Computed values

- bare Cu(111) versus methylated amorphous SiO2 (a model of SiOCH), with 2.8 Si-CH3 and 1.4 OH per nm², initial uptake of bis(ethylcyclopentadienyl)ruthenium after the inhibitor pyridine (100 Pa; a layer with a one-molecule gap in each cell wherever it stays), precursor at 10 Pa: transition-state theory on r2SCAN+rVV10 (no better than guessing on published processes) (remark: this method missed its lab check on sticking probabilities; first steps on ideal surfaces, not a film's selectivity; one patch of a glass that a learned potential made; the limits are for a further step that takes 1 s or no time; the slab may have a lower form; this approach missed its lab check on selectivity; uptake on Cu(111) is rough; uptake on SiOCH may be too high) lower bound on log10(r_uptake on Cu(111) / r_uptake on SiOCH) at 150 °C 2.1, log10(uptake rate on Cu(111) / uptake rate on SiOCH) at 150 °C, upper limit 6.1